Computed values

[r2SCAN+rVV10] Pca21 ZrO2(100) on Fd-3m ZnAl2S4(100): interface separation energy = 1.20 J/m², minimum atom–atom distance between film and substrate = 1.74 angstrom, interface dipole barrier = -1.24 eV
[r2SCAN+rVV10] lutetium monosulfide (100) [Fm-3m] deposited on Bi2Al4O9 (010) [Pbam] (remark: this method failed a lab check: work of separation): interface separation energy = 1.87 J/m²
[r2SCAN+rVV10] hafnium digermanide (010) [Cmcm] deposited on cadmium sulfide (100) [F-43m] (remark: this method failed a lab check: work of separation): interface separation energy = 1.89 J/m²
[r2SCAN+rVV10] scandium monoselenide (100) [Fm-3m] deposited on germanium selenide (100) [Pnma] (remark: this method failed a lab check: work of separation): interface separation energy = 0.50 J/m²
[r2SCAN+rVV10] strontium metatantalate (101) [Pnma] deposited on lithium iodide (111) [Fm-3m]: interface separation energy = 1.02 J/m², minimum atom–atom distance between film and substrate = 1.85 angstrom, interface dipole barrier = -1.79 eV
[r2SCAN+rVV10] thallium (0001) on a magnesium gallate (001) substrate (remark: this method failed a lab check: a work of adhesion's change between two substrates): work of interfacial separation per unit area = 0.51 J/m², metal–substrate work of adhesion Wa (not exceeding 2σ_metal) = 0.51 J/m², equilibrium contact angle = 85 deg
[r2SCAN+rVV10] copper aluminum disulfide (110) [I-42d] deposited on AlInAs2 (100) [P-4m2] [zincblende (110)]: interface separation energy = 0.52 J/m², minimum atom–atom distance between film and substrate = 2.28 angstrom, interface dipole barrier = 0.65 eV
[r2SCAN+rVV10] Ti2InN (10-10) [P63/mmc] deposited on zirconium silicate (110) [I41/amd] (remark: this method failed a lab check: work of separation): interface separation energy = 0.84 J/m²
[r2SCAN+rVV10] ruthenium aluminide (110) on a Sc-terminated scandium diboride (0001) substrate: work of interfacial separation per unit area = 4.07 J/m², metal–substrate work of adhesion Wa (not exceeding 2σ_metal) = 4.07 J/m², equilibrium contact angle = 60 deg, interfacial separation = 2.33 angstrom
[r2SCAN+rVV10] zinc tin antimonide (110) [I-42d] deposited on tin selenide (100) [Pnma]: interface separation energy = 0.33 J/m², minimum atom–atom distance between film and substrate = 2.57 angstrom, interface dipole barrier = 0.65 eV
[r2SCAN+rVV10] Nb4AlC3 (0001) [P63/mmc] deposited on iridium triphosphide (110) [Im-3] (remark: this method failed a lab check: work of separation): interface separation energy = 3.74 J/m²
[r2SCAN+rVV10] aluminum diboride (0001) [P6/mmm] deposited on Zr3GeO8 (001) [I-42m] (remark: this method failed a lab check: work of separation): interface separation energy = 1.28 J/m²
[r2SCAN+rVV10] barium zirconate (110) [Pm-3m] deposited on lanthanum indate (001) [Pnma]: interface separation energy = 2.89 J/m², minimum atom–atom distance between film and substrate = 2.11 angstrom, interface dipole barrier = 0.10 eV
[r2SCAN+rVV10] Ni(001) on PdCoO2(01−11) (delafossite structure): work of interfacial separation per unit area = 2.95 J/m², metal–substrate work of adhesion Wa (not exceeding 2σ_metal) = 2.95 J/m², equilibrium contact angle = 89 deg, interfacial separation = 1.26 angstrom
[r2SCAN+rVV10] LiPb (11-20) [R-3m] deposited on iron carbide (010) [Pnma]: interface separation energy = 2.09 J/m², minimum atom–atom distance between film and substrate = 2.70 angstrom, work function difference (LiPb minus Fe3C) = -0.61 eV
[r2SCAN+rVV10] ruthenium monosilicide (100) [P213] deposited on tin diselenide (0001) [P-3m1]: interface separation energy = 1.34 J/m², minimum atom–atom distance between film and substrate = 2.34 angstrom, interface dipole barrier = -0.74 eV